Simulation summary

Substitutional Sn on the Si site neighboring an interstitial F atom (Sn$_\text{Si}$–F$_\text{i}$) in low quartz (silica) (net charge -1 e) was studied in r²SCAN (remark: such values missed their lab check), where its initial-state O 1s core-level binding-energy shift relative to the perfect crystal (single atom 2.1 Å from the defect center, lower value of the 2 inequivalent sites at that distance) equals -1.68 eV, its O 1s BE(defective) − BE(pristine), initial state only, single atom, higher-valued of 2 kinds of site at 2.1 Å from the defect centre equals -1.49 eV, its O 1s binding energy shift relative to defect-free bulk in the initial-state approximation (single atom 2.3 Å from the defect centre) equals -1.26 eV, its Si 2p binding energy shift relative to defect-free bulk in the initial-state approximation (single atom 2.7 Å from the defect centre) equals -1.07 eV, its Si 2p binding energy shift relative to defect-free bulk in the initial-state approximation (single atom 3.0 Å from the defect centre) equals -1.26 eV and its initial-state O 1s core-level binding-energy shift relative to the perfect crystal (single atom 3.0 Å from the defect center, lower value of the 2 inequivalent sites at that distance) equals -1.64 eV. An In atom (bonded to 6 O; to 5 O without the defect; 2.68 Å from the defect) at interstitial H (charge -1; as a hydroxyl; nearest metals Zn at 2.3 Å, Zn at 2.4 Å, In at 2.7 Å, Zn at 2.7 Å and Zn at 2.8 Å) in amorphous In-Zn oxide (In:Zn = 1:3) was studied in r²SCAN (remark: such values missed their lab check, which had only other elements; a learned potential made the glass; it may ionize in a larger cell; metals trap two of the electrons, and in HSE06 such forms are almost never as stable as charge +1), where its quadrupole coupling constant C_Q of ¹¹⁵In equals -102 MHz and its η (EFG) equals 0.80. COS on clean Mo(110) (intact molecule, surface coverage 0.89 nm^-2) was studied in vdW-DF2 (remark: partly dissociated, with a bond stretched by over 18%; at best metastable, as a reacted form is lower in r2SCAN+rVV10), where its closest bonding distance of adsorbate C to surface Mo equals 2.14 Å. Within LAK on r²SCAN geometries, an O atom (bonded to 2 In and 1 Ga; to 1 In and 2 Ga without the defect; 2.09 Å from the defect) at an O vacancy (charge +2; the missing O was bonded to 1 In and 2 Ga; nearest metals In at 2.1 Å, Ga at 2.6 Å, Ga at 2.7 Å, Ga at 2.8 Å and Zn at 3.0 Å) in a-InGaZnO$_{4}$ (remark: such values missed their lab check; a learned potential made the glass; includes a lasting rearrangement of the glass) is found to have a ¹⁷O QCC (C_Q) of 5.35 MHz. Within r²SCAN with HSE06 band edges + a polaron self-interaction correction, substitutional H on the O site (H$_\text{O}$) in macedonite (lead titanate) (at the 1b Wyckoff position with 1 Ti nearest neighbours, average distance 1.76 Å) (remark: the host's gap is unsure; this method missed its lab check) is found to have a trap level E$_{t}$ − E$_{v}$ (+1/0) of 2.60 eV and a trap depth E$_{c}$ − E$_{t}$ (+1/0) of 0.46 eV. the gas-phase dissociation MoOCl(OMe)⁺ → MoCl(OMe)⁺ + O was studied in ωB97M-V//ωB97X-D3(BJ) (remark: not checked against measurements), where its D(0 K) equals 5.76 eV. Within RPBE + dilute-defect thermodynamics with r²SCAN vibrations, La vacancy in LaSi2 (space group I41/amd) (remark: the same calculation in r2SCAN missed its lab check on diffusion in compounds) is found to have a log10 of the equilibrium defect concentration per lattice site at 400 °C in the stoichiometric crystal of -5.9, a log10 of the equilibrium defect concentration per lattice site at 400 °C with 0.2 at.% excess La of -12.5 and a log10 of the equilibrium defect concentration per lattice site at 400 °C with 0.2 at.% excess Si of -2.7. Within B3LYP-D4/C-PCM, the third transition state in the aqueous cleavage of the Si-O bond of Si(OH)3-OAs(OH)2 (a cluster model of arsenic-doped oxide) by H3PO4 (3 further explicit waters, etchant at 1 mol/L, associative path; at this point: Si-O breaks) is found to have a Si–O(leaving group) distance of 2.223 Å and an abs(ν$_{imag}$) of 132 cm-1. Ca/O co-substituted wurtzite AlN (2.08% of cation sites Ca, 2.08% of anion sites O) (relaxed lattice parameters and positions (zero stress), one Al$_{47}$CaN$_{47}$O SQS, no configurational averaging) was studied in GGA-PBEsol (remark: the same calculation in r2SCAN+rVV10 missed its lab check), where its optical dielectric constant normal to the c-axis equals 4.55 and its high-frequency dielectric constant parallel to the c axis equals 4.77. The etch step (*Si)(*SiH)2SiH + F2(g) → (*SiH)2SiHF + *SiF (F2 breaking the Si-Si back bond) on H/Si(110) at a coverage of one H on every top-layer Si atom (1.25 nm² surface cell) was studied in r²SCAN+rVV10, where its change in outward dipole moment per cell after the reaction step and removal of any gaseous product, relative to the surface before the step equals -0.17 e Å. Within r²SCAN with HSE06 band edges, Ru on Al's site in ScAl7N8 (space group Cm) (an ordered alloy, on the 2a site with 4 N neighbours at a mean 1.91 Å, in the growth that favours it most, with chemical potentials relative to the elements of 0 eV for Ru and -2.23 eV for Al) (remark: the host itself is unstable; the chemical potentials are unsure; an unsure finite-size correction; not checked against measurements) is found to have a formation energy at the VBM for charge state +3 of -0.54 eV, a formation energy at the VBM for charge state -3 of 16.70 eV and a formation energy at the VBM for charge state -4 of 22.36 eV. Within PBE0-D3(BJ) on r²SCAN+rVV10 geometries, the reaction Si-H + HF → Si-F + H2 of one molecule with one Si-H bond in hydrogenated a-SiCN containing 21 atom % H (Si$_{46}$N$_{32}$C$_{26}$H$_{28}$ supercell) (single site chosen for low product energy, bond length: 1.48 Å, attacked Si coordination: 1 H + 3 N, leaving H coordination: 1 Si) (remark: not checked against measurements; the glass is a bond-switching model; this glass's gap and easiest reactions may be those of defects) is found to have an encounter complex energy relative to the infinitely separated molecule and glass of -0.42 eV. Within DFT-LDA, the tetragonal (P42/nmc) phase of ZrO$_{2}$ doped with Fe on 6.25% of cation sites, with 1.56% of the O sites vacant for charge compensation (relaxed lattice parameters and positions (zero stress), one Zr$_{30}$Fe$_{2}$O$_{63}$ SQS, no configurational averaging) (remark: not checked against measurements; the cell is held, and may deform if free) is found to have an orientationally averaged ε$_{∞}$ of 5.74. C$_{2}$H$_{4}$ on Rh(211) was studied in RPBE//rev-vdW-DF2 (remark: the same calculation in rev-vdW-DF2 missed its lab check), where its energy of adsorption (negative = exothermic) equals -0.93 eV and its E$_{f}$ (vs. CH$_{4}$(g), H$_{2}$(g)) equals 1.50 eV. the reaction Nb(N(CH3)2)2* → Nb(N(CH3)2)* + N(CH3)2* on Si-terminated NbSi2(10-12) was studied in r²SCAN+rVV10//rev-vdW-DF2 (remark: this method puts whole depositions too far uphill), where its surface reaction energy ΔE, each adsorbate in its own cell equals -0.26 eV. the reaction MoH2(Cp)* → MoH(Cp)* + H* on Si-terminated tetragonal MoSi2(112) was studied in harmonic transition-state theory on r²SCAN+rVV10//rev-vdW-DF2 (remark: the same calculation in rev-vdW-DF2 missed its lab check on barriers), where its lg(k$_{rev}$/s⁻¹) at 300 °C, site-normalised, unit coverages equals 3.2. Interstitial Si in zinc-blende AlAs (space group F-43m) was studied in HSE (remark: the guest may have taken a host atom's site), where its d$_{min}$(Si–As), q = +4 equals 2.37 Å and its d$_{min}$(Si–As), q = -2 equals 2.29 Å. The etch step *AlF + *N + HF(g) + H2O(g) → *AlF-F + *N-H + H2O(g) (HF splitting its H-F bond over AlF and N, with H2O as the proton's relay) on AlN(0001), with three F for every four top Al atoms (at a site with one N that starts bonded to Al at 1.91, Al at 1.93, Al at 1.94 and Al at 1.95 Å, 1.00 nm² cell) was studied in rev-vdW-DF2//r²SCAN+rVV10 (remark: not checked against measurements; the polar slab has an unscreened field), where its E$_{coads}$ (both molecules before reaction, negative when bound) equals -3.39 eV. Within transition-state theory on rev-vdW-DF2//r²SCAN+rVV10, the reaction Ru(CO)3(tmm·H)* + H2 → Ru(CO)2(tmm·H)(H2)* + CO on a-Al$_{2}$O$_{3}$ with chemisorbed Ru(CO)$_{3}$(tmm·H) (OH: 7.2 nm⁻², bound through O, formed from Ru(tmm)(CO)$_{3}$ + O-H*) (cell footprint 1.11 nm², gas pressure set to 10 Pa) (remark: not checked against measurements; a higher saddle may lie on the way; a lower path may exist; one patch of a glass that a learned potential made; the ligand could probably leave far faster unaided; the precursor's own reaction is doubtful; the saddle covers only part of the step; the saddle may be that of another motion; the slab has a lower form; with estimated vibrations) is found to have a log10(r$_{net}$ / s⁻¹) per site at 150 °C, competing reactions neglected of -10.1, a log10(r$_{net}$ / s⁻¹) per site at 250 °C, competing reactions neglected of -7.0, a log10(r$_{net}$ / s⁻¹) per site at 350 °C, competing reactions neglected of -4.9 and a log10(r$_{net}$ / s⁻¹) per site at 450 °C, competing reactions neglected of -3.4. A Zr atom (bonded to 3 N and 5 C, and to O of the surface) of intact adsorbed ZrCp(NMe2)3 on amorphous HfO$_{2}$ with a surface OH density of 6.7 nm⁻² (coverage 0.84 × 10¹⁴ cm⁻²) was studied in PBEsol ΔSCF on r²SCAN+rVV10 geometries (remark: not checked against measurements; one small patch, and a learned potential made the glass; a bond of the surface opens; less sure for a transition metal in a compound), where its core-level Zr 3d5/2 binding-energy shift (relative to Zr bonded to 3 N and 5 C in gaseous ZrCp(NMe2)3) equals -0.23 eV. Within ωB97X-D3(BJ), gaseous WO2F⁺ (singlet, cation of: fluorodioxotungsten) is found to have a harmonic wavenumber of normal mode 1 of 6 in order of increasing frequency of 240 cm-1, a harmonic wavenumber of normal mode 2 of 6 in order of increasing frequency of 266 cm-1, a harmonic wavenumber of normal mode 3 of 6 in order of increasing frequency of 397 cm-1, a harmonic wavenumber of normal mode 4 of 6 in order of increasing frequency of 775 cm-1, a harmonic wavenumber of normal mode 5 of 6 in order of increasing frequency of 1088 cm-1 and a harmonic wavenumber of normal mode 6 of 6 in order of increasing frequency of 1145 cm-1. Within transition-state theory on rev-vdW-DF2//r²SCAN+rVV10, (cyclopentadienyl)tris(dimethylamido)hafnium adsorbed on a full inhibitor layer of pyridine (bound by pyridine → pyridine*; 2.5 per nm²) on Ru (0001), bare (cell footprint 1.57 nm², gas pressure set to 10 Pa) (remark: not checked against measurements; with estimated vibrations) is found to have a log10 of the equilibrium fractional coverage of the molecular (non-dissociated) precursor state at 250 °C, ignoring its reactions of -8.3. Within HSE06-D3(BJ)//r²SCAN+rVV10, the reaction O-H* + MoF6 → O-MoF5* + HF on amorphous WO3 with 4.1 OH per nm² (a model of tungsten's native oxide) (1.46 nm² cell) (remark: not checked against measurements; one patch of a glass that a learned potential made) is found to have an overall energy change of reaction from isolated reactants to isolated products of -0.57 eV. Substitutional Ti on the Si site neighboring an interstitial H atom (Ti$_\text{Si}$–H$_\text{i}$) in beta-silicon nitride (charge 0, spin 1/2, about Cs symmetry, nucleus: Si with 4 N at 1.67 to 1.78 Å, 2.81 Å from the atom with the most spin) was studied in r²SCAN on HSE06 geometries (remark: the isotropic part lacks core polarization), where its ²⁹Si a$_{iso}$ equals -40.9 MHz and its A$_{dip}$(²⁹Si) (A∥ = A$_{iso}$ + 2A_dip) equals -1.21 MHz. InAs (F-43m) with Si on 3.12% of the In sites (5.6×10²⁰ cm⁻³) (periodic array of neutral dopants, at the undoped r2SCAN+rVV10 lattice, no spin-orbit coupling) was studied in r²SCAN (remark: the same calculation in HSE06 missed its lab check; the sampled k-points may miss some valleys), where its shift of the absorption edge to higher energy in the dopant-free host with the same number of extra electrons in jellium equals 1.417 eV, its electron optical mass in the jellium-doped pure host at equal carrier density equals 0.237 mₑ and its unscreened free-carrier plasma energy of the undoped crystal with as many electrons and a uniform neutralising background equals 1.80 eV. Within r²SCAN ΔSCF on r²SCAN+rVV10 geometries, an N atom (in C9H24HfN3; bonded to 2 C and Hf) of the adsorbed product of the step Hf(NEtMe)4 → Hf(NEtMe)3* + NEtMe* on clean TiN(100) (coverage 0.86 × 10¹⁴ cm⁻²) (remark: its lab check passed, but had no case like this; the product may have lower forms; the hole is probably overscreened in this small cell) is found to have a N 1s binding energy (referenced to the Fermi level, calibrated to one measured line) of 399.11 eV, a N 1s binding energy shift relative to the substrate peak of 1.89 eV and a N 1s XPS shift due to final-state effects, measured from the substrate's own peak of 1.24 eV. Within ωB97M-V//ωB97X-D3(BJ), gaseous MoCl3(OEt)⁻ (anion of: trichloro(ethoxo)molybdenum) is found to have a 2S+1 (ground state) of 4. Within r²SCAN, an O atom (bonded to 2 In and 2 Zn; 3.25 Å from the defect) at interstitial H (charge +1; as a hydroxyl; nearest metals Zn at 2.4 Å, In at 2.5 Å, Zn at 2.5 Å, In at 2.6 Å and In at 2.6 Å) in a-InGaZnO (In:Ga:Zn = 4:2:3) (remark: not checked against measurements; a learned potential made the glass; without the cell's charged background, about 0.2 eV higher per unit of positive charge; with the core hole its sign may differ) is found to have a ΔE$_{B}$(O 1s, initial state) with respect to the pristine-film O average of 0.27 eV and an initial-state oxygen 1s core-electron binding energy minus that of the same atom without the defect of 0.01 eV. The reaction Ga* + F* + HCl(g) → GaCl* + HF(g) at a top Ga atom (originally bonded to 3 F and 2 O) on fluorinated β-Ga$_{2}$O$_{3}$(010) with 11.6 F/nm² (1.37 nm² surface cell) was studied in RPBE//r²SCAN+rVV10 (remark: not checked against measurements; the surface is metastable, as it has a lower form), where its ΔE$_{uptake}$ of the ligand equals -0.22 eV. A Cl atom (in C3H7Cl2Si; bonded to Si) of reacted Si(nPr)Cl3 (split into C3H7Cl2Si (on Cu) and Cl (on Cu)) on bare (111)-oriented copper surface (coverage 1.14 × 10¹⁴ cm⁻²) was studied in r²SCAN ΔSCF on r²SCAN+rVV10 geometries (remark: not checked against measurements; other products may be lower), where its core-level Cl 2p3/2 binding-energy shift (relative to Cl bonded to Si in gaseous Si(nPr)Cl3, after adding the adsorbate-free surface's work function) equals -2.35 eV, its initial-state part of the Cl 2p3/2 shift (relative to Cl bonded to Si in gaseous Si(nPr)Cl3, after adding the adsorbate-free surface's work function) equals 0.21 eV and its final-state (screening) part of the Cl 2p3/2 shift (relative to Cl bonded to Si in gaseous Si(nPr)Cl3, after adding the adsorbate-free surface's work function) equals -2.56 eV. gas-phase fragmentation of the NbO(NH$_{2}$)$_{2}$⁻ anion to O⁻ and neutral Nb(NH$_{2}$)$_{2}$ was studied in ωB97M-V//ωB97X-D3(BJ) (remark: not checked against measurements), where its D(0 K) equals 6.90 eV. O on C's site in C (space group Fd-3m) (charge -1, 1 unpaired electron, no free-carrier scattering, 1e20 defects/cm³) was studied in PBEsol (partly with r²SCAN force constants) + T-matrix and Boltzmann transport (remark: the same calculation in r2SCAN missed its lab check on dopants that give free carriers; leaves out scattering by the defect's spin or reorientation; rough, as its spin state depends on the k-points), where its lattice thermal conductivity κ$_{L}$ at 200 K equals 1310 W m⁻¹ K⁻¹, its lattice thermal conductivity κ$_{L}$ at 400 K equals 522 W m⁻¹ K⁻¹ and its lattice thermal conductivity κ$_{L}$ at 600 K equals 428 W m⁻¹ K⁻¹.